First-principles data

K(HF)(H2PO4) [P21/c], electrons; HSE06 with spin–orbit coupling; highest power factor over relaxation time (300 K): 2.9 ×10¹⁰ W/(m K² s); highest power factor over relaxation time (600 K): 8.7 ×10¹⁰ W/(m K² s); highest power factor over relaxation time (900 K): 15 ×10¹⁰ W/(m K² s)
Sr4SnTe5 [I4/mmm], valence-band holes; r²SCAN with spin–orbit coupling (remark: The undoped crystal's own electrons and holes change the coefficient by 10 μV/K or more up to 10¹⁸ per cm³ at 900 K, and the second set's often at heavier doping and lower temperature too. Those values hang on the gap, and on giving electrons and holes the same relaxation time. r2SCAN usually makes a gap too narrow. HSE06 gives these bands a gap of 1.08 eV); highest power factor over relaxation time (with a coefficient of at least 100 microvolt per K, 300 K): 6.8 ×10¹⁰ W/(m K² s); highest power factor over relaxation time (with a coefficient of at least 100 microvolt per K, 600 K): 13 ×10¹⁰ W/(m K² s)
monoclinic LiYO2 [P21/c], valence-band holes; HSE06 with spin–orbit coupling; highest power factor over relaxation time (300 K): 39 ×10¹⁰ W/(m K² s); highest power factor over relaxation time (600 K): 50 ×10¹⁰ W/(m K² s); highest power factor over relaxation time (900 K): 51 ×10¹⁰ W/(m K² s)
CaBi4S7 [Cm], valence-band holes; r²SCAN with spin–orbit coupling (remark: The undoped crystal's own electrons and holes change the coefficient by 10 μV/K or more up to 10¹⁹ per cm³ at 900 K, and the second set's often at heavier doping and lower temperature too. Those values, of which some even have their sign reversed, hang on the gap, and on giving electrons and holes the same relaxation time. r2SCAN usually makes a gap too narrow. HSE06 gives these bands a gap of 1.00 eV); highest power factor over relaxation time (300 K): 11 ×10¹⁰ W/(m K² s); highest power factor over relaxation time (600 K): 18 ×10¹⁰ W/(m K² s); highest power factor over relaxation time (900 K): 22 ×10¹⁰ W/(m K² s)
CsIOF4 [Pnma], electrons; HSE06 with spin–orbit coupling (remark: The electrons are so heavy that they may hop rather than move in bands, which the calculation assumes); highest power factor over relaxation time (300 K): 7.8 ×10¹⁰ W/(m K² s); highest power factor over relaxation time (600 K): 10 ×10¹⁰ W/(m K² s); highest power factor over relaxation time (900 K): 9.8 ×10¹⁰ W/(m K² s)
Nb2Ir2InSb [I-42d], electron carriers; r²SCAN with spin–orbit coupling (remark: The undoped crystal's own electrons and holes change the coefficient by 10 μV/K or more up to 10¹⁸ per cm³ at 600 K and up to 10¹⁹ at 900 K, and the second set's often at heavier doping and lower temperature too. Those values hang on the gap, and on giving electrons and holes the same relaxation time. HSE06 gives these bands a gap of 1.00 eV); highest power factor over relaxation time (300 K): 7.2 ×10¹⁰ W/(m K² s); highest power factor over relaxation time (600 K): 19 ×10¹⁰ W/(m K² s); highest power factor over relaxation time (900 K): 29 ×10¹⁰ W/(m K² s)
LaF3 [P-3c1], electron carriers; r²SCAN with spin–orbit coupling (remark: The electrons are so heavy that they may hop rather than move in bands, which the calculation assumes); highest power factor over relaxation time (300 K): 2.4 ×10¹⁰ W/(m K² s); highest power factor over relaxation time (600 K): 1.3 ×10¹⁰ W/(m K² s); highest power factor over relaxation time (900 K): 0.85 ×10¹⁰ W/(m K² s)
SrTe2 [I4/mcm], valence-band holes; r²SCAN with spin–orbit coupling (remark: The undoped crystal's own electrons and holes change the coefficient by 10 μV/K or more up to 10¹⁸ per cm³ at 600 K and up to 10¹⁹ at 900 K, and the second set's often at heavier doping and lower temperature too. Those values, of which some even have their sign reversed, hang on the gap, and on giving electrons and holes the same relaxation time. r2SCAN usually makes a gap too narrow. HSE06 gives these bands a gap of 0.84 eV); highest power factor over relaxation time (300 K): 3.6 ×10¹⁰ W/(m K² s); highest power factor over relaxation time (600 K): 10 ×10¹⁰ W/(m K² s); highest power factor over relaxation time (900 K): 19 ×10¹⁰ W/(m K² s)
Li2ZnSn [Fm-3m], valence-band holes; r²SCAN with spin–orbit coupling (remark: The undoped crystal's own electrons and holes change the coefficient by 10 μV/K or more up to 10²¹ per cm³ at 300 K, up to 10²¹ at 600 K and up to 10²¹ at 900 K, and the second set's often at heavier doping and lower temperature too. Those values hang on the overlap, and on giving electrons and holes the same relaxation time. r2SCAN can close a real gap. HSE06 gives these bands no gap); highest power factor over relaxation time (300 K): 1.1 ×10¹⁰ W/(m K² s); highest power factor over relaxation time (600 K): 3.0 ×10¹⁰ W/(m K² s); highest power factor over relaxation time (900 K): 5.3 ×10¹⁰ W/(m K² s)
marcasite RuP2, valence-band holes; r²SCAN with spin–orbit coupling (remark: The undoped crystal's own electrons and holes change the coefficient by 10 μV/K or more up to 10¹⁸ per cm³ at 600 K and up to 10¹⁹ at 900 K, and the second set's often at heavier doping and lower temperature too. Those values hang on the gap, and on giving electrons and holes the same relaxation time. r2SCAN usually makes a gap too narrow. HSE06 gives these bands a gap of 1.05 eV); highest power factor over relaxation time (300 K): 22 ×10¹⁰ W/(m K² s); highest power factor over relaxation time (600 K): 68 ×10¹⁰ W/(m K² s); highest power factor over relaxation time (900 K): 110 ×10¹⁰ W/(m K² s)
Y2Hf2O5S2 [I4/mmm], electron carriers; HSE06 with spin–orbit coupling; highest power factor over relaxation time (with a coefficient of at least 100 microvolt per K, 600 K): 9.9 ×10¹⁰ W/(m K² s); highest power factor over relaxation time (with a coefficient of at least 100 microvolt per K, 900 K): 18 ×10¹⁰ W/(m K² s)
Sc2O2(SeO3) [P21/c], electrons; r²SCAN with spin–orbit coupling; highest power factor over relaxation time (300 K): 6.9 ×10¹⁰ W/(m K² s); highest power factor over relaxation time (600 K): 11 ×10¹⁰ W/(m K² s); highest power factor over relaxation time (900 K): 13 ×10¹⁰ W/(m K² s)
MgHgSn2P4 [I-4], electron carriers; r²SCAN with spin–orbit coupling; highest power factor over relaxation time (with a coefficient of at least 100 microvolt per K, 300 K): 1.2 ×10¹⁰ W/(m K² s); highest power factor over relaxation time (with a coefficient of at least 100 microvolt per K, 600 K): 3.6 ×10¹⁰ W/(m K² s)
CrO3 [Ama2], electrons; HSE06 with spin–orbit coupling (remark: The electrons are so heavy that they may hop rather than move in bands, which the calculation assumes); highest power factor over relaxation time (300 K): 16 ×10¹⁰ W/(m K² s); highest power factor over relaxation time (600 K): 22 ×10¹⁰ W/(m K² s); highest power factor over relaxation time (900 K): 23 ×10¹⁰ W/(m K² s)
Cu2ZnSiTe2Se2 [C2], electron carriers; r²SCAN with spin–orbit coupling (remark: The undoped crystal's own electrons and holes change the coefficient by 10 μV/K or more up to 10¹⁸ per cm³ at 900 K, and the second set's often at heavier doping and lower temperature too. Those values hang on the gap, and on giving electrons and holes the same relaxation time. r2SCAN usually makes a gap too narrow. HSE06 gives these bands a gap of 1.24 eV); highest power factor over relaxation time (with a coefficient of at least 100 microvolt per K, 300 K): 4.9 ×10¹⁰ W/(m K² s)
Mg6GeO8 [Fm-3m], electron carriers; r²SCAN with spin–orbit coupling; highest power factor over relaxation time (300 K): 2.5 ×10¹⁰ W/(m K² s); highest power factor over relaxation time (600 K): 7.1 ×10¹⁰ W/(m K² s); highest power factor over relaxation time (900 K): 13 ×10¹⁰ W/(m K² s)
ordered ZnSe0.5S0.5 [R3m], valence-band holes; r²SCAN with spin–orbit coupling; highest power factor over relaxation time (with a coefficient of at least 100 microvolt per K, 300 K): 5.3 ×10¹⁰ W/(m K² s); highest power factor over relaxation time (with a coefficient of at least 100 microvolt per K, 600 K): 22 ×10¹⁰ W/(m K² s)
CaSi2B2O8 [P-1], valence-band holes; r²SCAN with spin–orbit coupling; highest power factor over relaxation time (300 K): 8.8 ×10¹⁰ W/(m K² s); highest power factor over relaxation time (600 K): 15 ×10¹⁰ W/(m K² s); highest power factor over relaxation time (900 K): 18 ×10¹⁰ W/(m K² s)
BaMg2(AsO4)2 [R-3], electron carriers; HSE06 with spin–orbit coupling; highest power factor over relaxation time (300 K): 2.7 ×10¹⁰ W/(m K² s); highest power factor over relaxation time (600 K): 7.5 ×10¹⁰ W/(m K² s); highest power factor over relaxation time (900 K): 13 ×10¹⁰ W/(m K² s)
YMgScS4 [Imma], valence-band holes; HSE06 with spin–orbit coupling; highest power factor over relaxation time (with a coefficient of at least 100 microvolt per K, 300 K): 11 ×10¹⁰ W/(m K² s)
HfTe5 [Cmcm], valence-band holes; HSE06 with spin–orbit coupling; highest power factor over relaxation time (300 K): 12 ×10¹⁰ W/(m K² s); highest power factor over relaxation time (600 K): 29 ×10¹⁰ W/(m K² s); highest power factor over relaxation time (900 K): 47 ×10¹⁰ W/(m K² s)
DyCuPb [P63mc], valence-band holes; r²SCAN with spin–orbit coupling (remark: The undoped crystal's own electrons and holes change the coefficient by 10 μV/K or more up to 10²⁰ per cm³ at 300 K, up to 10²⁰ at 600 K and up to 10²¹ at 900 K, and the second set's often at heavier doping and lower temperature too. Those values, of which some even have their sign reversed, hang on the overlap, and on giving electrons and holes the same relaxation time. r2SCAN can close a real gap. In the DFT code and without spin-orbit coupling, HSE06 gives these bands no gap); highest power factor over relaxation time (300 K): 0.20 ×10¹⁰ W/(m K² s); highest power factor over relaxation time (600 K): 0.75 ×10¹⁰ W/(m K² s); highest power factor over relaxation time (900 K): 1.0 ×10¹⁰ W/(m K² s)
KLi2BO3 [Pnma], holes; r²SCAN with spin–orbit coupling (remark: The holes are so heavy that they may hop rather than move in bands, which the calculation assumes); highest power factor over relaxation time (300 K): 11 ×10¹⁰ W/(m K² s); highest power factor over relaxation time (600 K): 10 ×10¹⁰ W/(m K² s); highest power factor over relaxation time (900 K): 8.4 ×10¹⁰ W/(m K² s)
Ag2In2SiS6 [Cc], valence-band holes; HSE06 with spin–orbit coupling; highest power factor over relaxation time (300 K): 7.1 ×10¹⁰ W/(m K² s); highest power factor over relaxation time (600 K): 17 ×10¹⁰ W/(m K² s); highest power factor over relaxation time (900 K): 23 ×10¹⁰ W/(m K² s)